Computed values

According to PET-OMAD-S (machine-learned potential), a neutral Au vacancy (next to 2 Ag and 10 Au) in AgAu7 (Fm-3m) (32-atom cell, Ag-rich) has a formation energy of 0.67 eV.
According to GGA-PBE, a (110) slab of B1 barium oxide (film thickness 9.9 Å) has an ionization energy of 2.63 eV. Measurements on BaO (Fm-3m) find an ionisation energy of 5 eV (photoemission threshold).
According to r²SCAN, W2HfTiO8 (Pmmm) (remark: doubtful: the cell and its end members may not have kept one structure) has an energy of mixing from WTiO4 and WHfO4 in the Pmmm structure of 3.630 meV/atom.
At the r²SCAN level, a (11-20) slab of In$_3$NP$_2$ (P3m1, trigonal) (film thickness 7.9 Å) shows an electron affinity of 4.45 eV.
At the GGA-PBE level, the (0001) surface of Li3Bi (P63/mmc) (12.8 Å film) shows a surface energy of 0.32 J/m2.
At the LDA level, a sheet of rhombohedral molybdenum disulphide (N = 3 layers) (remark: doubtful) shows an electron affinity of 4.30 eV. In experiments on MoS2 (P63/mmc), the electron affinity is 4 eV.
At the GGA-PBEsol level, a neutral Se vacancy (next to 3 Hf, 3 Se and 1 Zr) in ZrHfSe$_4$ (R-3m, rhombohedral) (relative to the pure elements, supercell of 24 atoms) shows a formation energy of 0.01 eV.
At the HSE level, a sheet of Ga$_3$TeS$_2$ shows an ionization energy of 6.20 eV.